DFT results

Calculations on the LuTa/HfSiO4 interface with r2SCAN (remark: a learned potential made the glass; this method failed a lab check: effective work function on HfO₂) yield a Φ_m,eff of 3.713 eV.